Calculated properties

Q: What does r²SCAN+rVV10 give for C$_{8}$H$_{12}$N$_{6}$O$_{7}$ (space group P2$_{1}$, no. 4)?
A: The splitting of the top two valence bands is 0.00 eV.

Task: estimate the r²SCAN+rVV10 shifted to the HSE06 gap result for C$_{16}$H$_{16}$N$_{2}$O$_{2}$Pd (space group P2$_{1}$/c, no. 14).
Answer: direct optical absorption onset E$_{onset}$ at 1 μm⁻¹ 3.07 eV, calculated excess of the optical onset over the energy gap 0.06 eV, direct optical absorption onset E$_{onset}$ at 10 μm⁻¹ 3.15 eV, direct optical absorption coefficient α at λ = 589 nm 0.00 per μm and theoretical maximum power conversion efficiency of a 0.5 μm thick solar cell from direct absorption 3.7 %

Task: estimate the r²SCAN+U shifted to the HSE06 gap result for FeMgLu$_{2}$O$_{6}$ (space group P$\bar{1}$, no. 2).
Answer: zero-frequency electronic refractive index 2.25, electronic contribution to the dielectric constant 5.05, n(589 nm) 2.41, double refraction at long wavelengths 0.293, birefringence at 589 nm 0.429 and direct optical absorption onset E$_{onset}$ at 1 μm⁻¹ 2.93 eV

Task: estimate the r2SCAN meta-GGA result for AlAsO$_{4}$ (space group I4$_{1}$md, no. 109).
Answer: m$_{e}$* in the ab plane 0.37 m₀ and c-axis electron effective mass 0.33 m₀